GGA-PBE run on Ruddlesden–Popper Sr3Ti2O7 (I4/mmm, tetragonal), substitutional La on the Sr site (12-fold site), 1 in 6 finished: substitution energy = -0.59 eV
HSE06@PBE run on alpha-Ga2O3 (R-3c), (0001) surface, 4.5 Å film finished: electron affinity = 3.36 eV; vs experiment: Ga2O3 (β): electron affinity = 4 eV (bulk)